First-principles data

Within PBEsol ΔSCF on r²SCAN+rVV10 geometries, a surface Al atom (bonded to 5 O; 1.4 Å below the adsorbate-free surface's top heavy atom) beside the adsorbed product of the step O-MoF5* + H2O → O-MoF4(OH)* + HF (earlier: MoF6 binds at O-H and loses F as HF) on α-Al2O3 (0001) (hydroxylated, bridging OH: 15.3 nm⁻²) (coverage 0.73 per nm²) (remark: its lab check passed, but had no case like this; its calibration, in a metal, may not carry over; the product may have lower forms) is found to have an Al 2p3/2 core ionization energy (relative to the vacuum level of the surface with no adsorbate, calibrated using one experimental peak) of 77.81 eV.